Simulation summary

[LAK on r2SCAN geometries] InGaZnO₄ in a low-density amorphous state at 4.75 g/cm³, O atom (bonded to 3 In; 3.19 Å from the defect) at interstitial H (charge -1; as a hydroxyl; nearest metals In at 2.7 Å, In at 2.8 Å, In at 2.8 Å, Ga at 2.8 Å and Ga at 2.9 Å) (remark: such values missed their lab check; a learned potential made the glass; it may ionize in a larger cell; metals trap two of the electrons, and in HSE06 such forms are almost never as stable as charge +1; includes a lasting rearrangement of the glass): ¹⁷O C_Q = 4.89 MHz
[r²SCAN] amorphous oxide with a metal composition of In:Ga:Zn = 1:1:4, O atom (bonded to 1 In and 3 Zn at 1.95 to 2.23 Å), non-defective cell, melt-quench realization 3 (remark: such values missed their lab check; a learned potential made the glass): ¹⁷O C_Q = -2.10 MHz, EFG tensor asymmetry = 0.40